Calculated properties

## C9H6O4 [P21/c]
DFT-HSE06 results
calculated band gap: 3.73 eV

## Hg₂AgPO₄ [Pbam, orthorhombic]
DFT-HSE06 results
calculated band gap: 2.35 eV

## C₂₆H₂₇NO₄ [P1, triclinic]
DFT-HSE06 results
calculated band gap: 4.46 eV

## Na₅CmO₅ [C2/m, monoclinic]
DFT-r2SCAN results
calculated band gap: 0.00 eV

## C15H10BrFO3S [P-1]
DFT-HSE06 results
calculated band gap: 4.14 eV

## C10H8Er2N4O14S [C2/c]
DFT-HSE06 results
remark: 4f levels left out
calculated band gap: 4.64 eV

## SnIn₅ [R32, rhombohedral]
DFT-r2SCAN results
calculated band gap: 0.00 eV

## BaTmCo4O7 [P1]
DFT-HSE06 results
remark: 4f levels left out
calculated band gap: 1.91 eV

## Zn₂AcKH₈ [P3̄, trigonal]
DFT-r2SCAN results
calculated band gap: 3.60 eV

## La2PdGa8 [P4/mmm]
DFT-r2SCAN results
calculated band gap: 0.00 eV

## TlAsClF3 [P-1]
DFT-HSE06 results
calculated band gap: 4.87 eV

## CuGa5S8 [C2]
DFT-HSE06 results
calculated band gap: 2.09 eV
measured: CuGa5S8 (amorphous): band gap = 2.0 eV (film, spray-pyrolysed)

## AlCu₃ [P4/mmm, tetragonal]
DFT-r2SCAN results
calculated band gap: 0.00 eV

## BaSr5As4 [C2/m]
DFT-HSE06 results
calculated band gap: 0.50 eV

## La4RuSe2S [P2/m]
DFT-HSE06 results
calculated band gap: 0.00 eV

## FeRb₂Te₃O₁₂ [R3̄m, rhombohedral]
DFT-HSE06 results
calculated band gap: 1.36 eV

## SnZnP₂O₇ [P1̄, triclinic]
DFT-HSE06 results
calculated band gap: 5.00 eV

## NiMgO₂ [R3̄m, rhombohedral]
DFT-HSE06 results
calculated band gap: 5.13 eV

## NiAg₂K₃Cl₈ [P3̄m1, trigonal]
DFT-HSE06 results
calculated band gap: 0.00 eV

## Co₄Cu₃LaO₁₂ [Im3̄, cubic]
DFT-HSE06 results
calculated band gap: 2.13 eV

## UThMgO₆ [P3̄1c, trigonal]
DFT-r2SCAN results
calculated band gap: 2.14 eV

## ZnMgTeSe [R3m, rhombohedral]
DFT-HSE06 results
calculated band gap: 2.54 eV

## TbSmN₂ [R3̄m, rhombohedral]
DFT-HSE06 results
remark: 4f levels left out
calculated band gap: 0.71 eV

## VMgF₆ [C2, monoclinic]
DFT-HSE06 results
calculated band gap: 3.23 eV